monoclinic Mo$_2$Zn$_2$Al$_7$ in C2/m, No. 12 was studied in DFT-r2SCAN, where its R at λ = 450 nm equals 49 %, its R at λ = 550 nm equals 49 %, its R at λ = 633 nm equals 45 % and its R at λ = 650 nm equals 44 %.
tetragonal BiNiTaO$_6$ in P4$_2$nm, No. 102 was studied in r²SCAN+U, where its magnetization M equals 0.00 μB per atom.
Within DFT-r2SCAN, monoclinic AuSe$_2$ in P2$_1$/m, No. 11 is found to have a mean atomic volume of 24.0 Å³ per atom.
FeB-type thorium monosilicide was studied in DFT-r2SCAN, where its stiffness coefficient c$_{11}$ equals 154 GPa, its stiffness coefficient c$_{12}$ equals 89.6 GPa, its stiffness coefficient c$_{13}$ equals 71.2 GPa, its stiffness coefficient c$_{22}$ equals 120 GPa, its stiffness coefficient c$_{23}$ equals 64.8 GPa and its stiffness coefficient c$_{33}$ equals 172 GPa.